First-principles data

rev-vdW-DF2//r2SCAN+rVV10 predicts that the etch step *TiBr3 + HBr(g) → *TiBr3-Br + H (on 1 O), where Br is shared with Ti (HBr splitting its H-Br bond; once the site has reacted with 3 HBr) on bare anatase TiO₂ (001) slab (1.28 nm² cell) (remark: not checked against measurements; a higher saddle may lie on the way; the saddle covers only a later part of the step; the surface is metastable, as it has a lower form) has an activation barrier (from an intermediate) of 1.08 eV and a transition-state energy (relative to the separated reactants) of 0.17 eV.

r2SCAN+rVV10 predicts that a surface O atom (bonded to 2 Hf, and to Ta of the adsorbate; 0.1 Å above the adsorbate-free surface's top heavy atom) beside reacted TaF5 (split into F4Ta (on Hf and O) and F (on Hf)) on clean (1̄11)-oriented monoclinic HfO₂ surface (coverage 0.76 per nm²) (remark: other products may be lower) has a shortest bond length O-Hf of 2.10 Å, a longest bond length O-Hf of 2.24 Å and a bond length O-Ta (to the adsorbate) of 1.91 Å.